trigonal Cd3 Se5 Sn3 Te1 (space group No. 156) by MACE-MPA-0 (machine-learned potential) => elastic stiffness coefficient c44 19.83 GPa, ν (Hill average) 0.337, longitudinal acoustic velocity (polycrystalline average) 3.326 km s⁻¹, S-wave velocity of the polycrystalline material 1.649 km s⁻¹, Debye characteristic temperature from elastic data 184.8 K
rhombohedral C3 P1 Ta4 (space group No. 166), on the lattice of Zr4C3P by PET-OMat-S (machine-learned potential) => elastic stiffness coefficient c44 55.19 GPa, ν (Hill average) 0.280, longitudinal acoustic velocity (polycrystalline average) 4.576 km s⁻¹, S-wave velocity of the polycrystalline material 2.529 km s⁻¹, Debye characteristic temperature from elastic data 345.2 K
trigonal Mg2 Nb1 O3 (space group No. 164) by PET-OMat-S (machine-learned potential) => elastic stiffness coefficient c44 137.8 GPa, ν (Hill average) 0.216, longitudinal acoustic velocity (polycrystalline average) 8.316 km s⁻¹, S-wave velocity of the polycrystalline material 5.005 km s⁻¹, Debye characteristic temperature from elastic data 763.2 K
tetragonal As4 Bi1 In8 P2 Sb1 (space group No. 121) by PET-OMat-S (machine-learned potential) => elastic stiffness coefficient c44 29.49 GPa, ν (Hill average) 0.288, longitudinal acoustic velocity (polycrystalline average) 3.706 km s⁻¹, S-wave velocity of the polycrystalline material 2.021 km s⁻¹, Debye characteristic temperature from elastic data 214.0 K
hexagonal Ba1 Ge2 Rh3 (space group No. 191) by PBEsol => elastic stiffness coefficient c44 80.48 GPa, ν (Hill average) 0.274, longitudinal acoustic velocity (polycrystalline average) 5.143 km s⁻¹, S-wave velocity of the polycrystalline material 2.869 km s⁻¹, Debye characteristic temperature from elastic data 363.9 K
tetragonal Cd1 Na2 S4 Si1 (space group No. 121) by PET-MAD-S 1.6 (machine-learned potential) => elastic stiffness coefficient c44 3.55 GPa, ν (Hill average) 0.401
trigonal Sb4 Se7 Si1 (space group No. 164) by rev-vdW-DF2 => elastic stiffness coefficient c44 29.76 GPa, ν (Hill average) 0.229
hexagonal Fe2 Pt7 (space group No. 189) by PET-OMat-S (machine-learned potential) => elastic stiffness coefficient c44 42.82 GPa, ν (Hill average) 0.369, longitudinal acoustic velocity (polycrystalline average) 4.042 km s⁻¹, S-wave velocity of the polycrystalline material 1.842 km s⁻¹, Debye characteristic temperature from elastic data 250.2 K